First-principles data

According to HSE06+BSE, zircon-type lanthanum orthovanadate (remark: doubtful) has a lowest direct exciton binding energy of 1.072 eV, a lowest bright exciton energy of 3.954 eV and a n_BSE(589 nm) of 2.113.

According to HSE06+D3(BJ), SeTaTe3Zr [P3m1] (remark: doubtful: it includes the strain energy of another functional's geometry) has a formation energy from the elements of -0.8 eV atom⁻¹.

According to HSE06 hybrid DFT, NiAs-type ScTe [P63/mmc] has an average DOS within approximately ±0.4 eV of the Fermi level of 0.519 states/eV per atom.

According to PBEsol+SOC, Co2Mn2PbSnZr2 [P-4m2] (periodic 1/1 multilayer) (remark: not the ground state) has an average DOS within approximately ±0.4 eV of the Fermi level of 1.132 states/eV per atom, a largest local spin magnetic moment μ_spin of 2.965 Bohr magnetons and a maximum absolute local orbital moment of 0.083 Bohr magnetons.

At the r2SCAN meta-GGA level, Cu4Ge2TeSSe4 [Cm] (1 + 1 superlattice) shows a volumetric mass density of 5.552 g cm⁻³, an average nearest-neighbor distance of 2.363 Å, a length of lattice vector a of 6.826 Å, a unit-cell edge length b of 11.76 Å, a cell length c of 6.523 Å and an angle between the a and c axes of the conventional cell of 90.50 °.

According to DFT (PBEsol), ordered KAlSe0.5S1.5 [Cm] has a static dielectric constant ε_0 of 11.

At the DFT (PBEsol) level, ordered Ta0.5Nb0.5B2 [P6/mmm] (periodic 2/2 multilayer) shows an average DOS within approximately ±0.4 eV of the Fermi level of 0.339 states/eV per atom, a modulus of rigidity (Hill average) of 213.2 GPa, an aggregate Young's modulus Y (VRH) of 520.3 GPa, an elastic constant C11 of 619.0 GPa, an elastic constant C12 of 137.2 GPa and an elastic constant C13 of 205.8 GPa.

According to MS0, Br4H2LuSc [P-3m1] (periodic 2/2 multilayer) has a directionally averaged hole effective mass (harmonic mean) of 2.248 m0.